Calculated properties

La4Cu2AuGe (space group Pmm2) was studied in optB88-vdW (remark: doubtful: it includes the strain energy of another functional's geometry), where its energy of mixing ΔE_mix (reference states: La4Au3Ge and La4Cu3Ge, both in space group Pmm2) equals 6.056 meV/atom.